Simulation summary

formula & symmetry & functional & density of states within about 0.4 eV of the Fermi level [states/eV per atom] & shear modulus (Hill average) [GPa] & Young's modulus (Hill average) [GPa] & Poisson's ratio (Hill average) & longitudinal speed of sound in a polycrystal [km/s] & transverse speed of sound in a polycrystal [km/s] \\
\hline
Ir2NiSi2 & C2/m & r²SCAN & 0.438 & 47.97 & 134.6 & 0.403 & 4.881 & 1.969 \\